Calculated properties

formula  symmetry  method  remark  result  experimental value
BaV2O6·H2O  P2_12_12_1  B3LYP  it relaxed far from the starting structure  bulk modulus B 19 GPa  -
ZnAl2O4 spinel  -  HSE06 hybrid DFT  the highest of several  zone-center LO phonon frequency 837 cm^-1  -
CaWO4  I4_1/a  r2SCAN meta-GGA  -  longitudinal velocity of sound 4.69 km s⁻¹; transverse sound velocity 2.49 km s⁻¹; Debye temperature T_D 349 K  longitudinal speed of sound 4.697 km/s (tetragonal, 293 K, Hill average of measured adiabatic single-crystal elastic constants), transverse speed of sound 2.472 km/s (tetragonal, 293 K, Hill average of measured adiabatic single-crystal elastic constants), Debye temperature 348.1 K (tetragonal, 295 K, from elastic constants, Hill average of single-crystal elastic constants)
Ca2Ge  Pnma  r2SCAN+rVV10  -  ΔH_f -0.7 eV/atom  -